With DD-PBE0 on HSE06 geometries, we obtain for Ga on Al's site next to Mg on Al's site in wurtzite AlN (space group P63mc) (charge 0, spin 1/2, about Cs symmetry, nucleus: N with 3 Al at 1.84 to 1.88 Å and 1 Mg at 1.99 Å, 3.31 Å from the atom with the most spin, mean of 2 alike) (remark: the sign means little, as η is near 1) a quadrupole coupling eQVzz/h of ¹⁴N of 0.52 MHz.
With r2SCAN on HSE06 geometries, we obtain for Li on Ga's site next to P on N's site in wurtzite GaN (space group P63mc) (charge +1, spin 1/2, about C1 symmetry, nucleus: N with 1 Li at 1.88 Å and 3 Ga at 1.89 to 1.91 Å, 2.94 Å from the atom with the most spin, mean of 2 alike) (remark: this charge is never the stable one) a quadrupole coupling eQVzz/h of ¹⁴N of -1.66 MHz and a net spin on the atom (in its Voronoi cell) of 0.090 electrons.
With r2SCAN on HSE06 geometries, we obtain for the C_B–V_B pair in c-boron nitride (charge -1, spin 1/2, about Cs symmetry, nucleus: N with 3 B at 1.51 to 1.52 Å, with the most spin) a quadrupole coupling eQVzz/h of ¹⁴N of 1.88 MHz and a net spin on the atom (in its Voronoi cell) of 0.592 electrons.